DFT results

Calculations on monoclinic ordered Cs₀.₇₅Rb₁.₂₅O (Cm) (Cm order with 42% unlike pairs) with SevenNet-0 (machine-learned potential) (remark: doubtful: it relaxed to a cell whose proportions differ from the given one's by over 8%) yield an energy relative to the Cm order with 58% unlike pairs of 0.168 meV/atom.
With DFT-PBE, we obtain for Mg2Zn2S3Se (P1) (P1 order with 67% unlike pairs) (remark: doubtful: it relaxed to a cell whose proportions differ from the given one's by over 8%) an energy relative to the Cm order with 58% unlike pairs of 11.76 meV/atom.
Calculations on monoclinic ordered In₀.₅Ga₀.₅Sb (Cm) with MACE-MPA-0 (machine-learned potential) yield an energy relative to the Cm order with 58% unlike pairs of 9.130 meV/atom.